{"formula": "Na2 Se1", "sg": "#164", "xc": "HSE03", "minimum optical phonon frequency ω_min at the Γ point (imaginary modes negative) [cm⁻¹]": 106.2}